{"formula": "Ir(111) with one fcc-bound O atom per four top-layer Ir atoms (2×2 periodicity)", "case": "surface Ir atom (bonded to 9 Ir, and to C and Al of the adsorbate; 1.1 Å below the adsorbate-free surface's top heavy atom) beside reacted AlMe2Cl (split into CH3AlCl (on Ir and O) and CH3 (on O)), 0.98 nm⁻² coverage", "xc": "PBEsol ΔSCF on r2SCAN+rVV10 geometries", "remark": "its lab check passed, but had no case like this; other products may be lower", "E_B(Ir 4f7/2) (E_F = 0, calibrated to one experimental line) [eV]": 60.45, "Ir 4f7/2 relative binding energy (substrate line set to zero) [eV]": -0.36}